Simulation summary

Task: estimate the DFT (PBEsol) result for molybdenum chromium germanide (MoCr2Ge) (space group #40) (-2% biaxial strain in the (010) plane).
Answer: electronic density of states near the Fermi level (within about 0.2 eV) 0.680 states/eV per atom, E_strained − E_unstrained 15.72 meV/atom and average in-plane normal stress (+ tensile, − compressive) -9.970 GPa

Q: What does DFT (PBEsol) give for HfRh6Ga (space group P4/mmm)?
A: The electronic density of states near the Fermi level (within about 0.2 eV) is 0.825 states/eV per atom.